Calculated properties

| compound | space group | system | method | remark | formation energy relative to that of interstitial O next to a vacancy of Al [eV] |
|---|---|---|---|---|---|
| platinum dialuminide | Fm-3m | O at a vacancy of Pt near Pt on Al's site | r2SCAN | not checked against measurements | -1.06 |